PBE0-D3(BJ)//ωB97X-D3(BJ) gives the gas-phase dissociative ionization e⁻ + Si(NMe2)2 → Si(NMe2) + NMe2⁺ (rearranged) + 2 e⁻ (remark: not checked against measurements) a thermodynamic threshold energy at 0 K of 9.26 eV.

CCSD(T)//ωB97X-D3(BJ) predicts that the gas-phase dissociative ionization e⁻ + SiH3(NsBu2) → SiH2(NsBu2)⁺ + H + 2 e⁻ (remark: not checked against measurements) has a thermodynamic threshold energy at 0 K of 9.70 eV.

ωB97M-V//ωB97X-D3(BJ) predicts that the gas-phase dissociative electron attachment e⁻ + SiF3(hmds) → SiF2(hmds) + F⁻ (hmds: bis(trimethylsilyl)amido) (remark: not checked against measurements) has a thermodynamic threshold energy at 0 K of 3.75 eV.

ωB97M-V//ωB97X-D3(BJ) gives dissociative electron ionisation of an isolated BCl2(NiPr2) molecule giving neutral BCl(NiPr2), Cl⁺ and 2 outgoing electrons (remark: not checked against measurements) a thermodynamic threshold energy at 0 K of 18.14 eV.